Computed values

r2SCAN-L predicts that trigonal RuAg$_2$Cu$_3$ (space group #156) has a net magnetization of 0.14 Bohr magnetons per atom.

DFT (LDA) predicts that MgMnZn2N (space group P4/mmm, No. 123) (fixed MgMnNi2N cell) has a net magnetization of 0.22 Bohr magnetons per atom.